Computed values

Q: What does transition-state theory on r2SCAN+rVV10 (no better than guessing on published processes) give for the initial uptake of bis(cyclopentadienyl)dimethylhafnium with no inhibitor on bare tungsten(110) versus amorphous SiO2, OH coverage 4.1 nm⁻² (under 10 Pa of precursor) (remark: this method missed its lab check on sticking probabilities; first steps on ideal surfaces, not a film's selectivity; one patch of a glass that a learned potential made; the slab has a lower form; this approach missed its lab check on selectivity; uptake on W(110) may be too high)?
A: The log10 of the uptake selectivity for W(110) over SiO2 (ratio of rates) at 150 °C is 0.0, the log10 of the uptake selectivity for W(110) over SiO2 (ratio of rates) at 250 °C is 0.0 and the log10 of the uptake selectivity for W(110) over SiO2 (ratio of rates) at 350 °C is 0.3.